We ran r2SCAN+D3(BJ) on boron triiodide (BI3) (P63/m) (pressure: 8 GPa) (remark: without LO-TO splitting) and found that its top zone-centre optical mode is 725 cm-1.
When Cu1 Pt2 Ru3 Sc3 Zr3 (Imm2) is calculated with N12, the heat of formation is -0.7 eV atom⁻¹.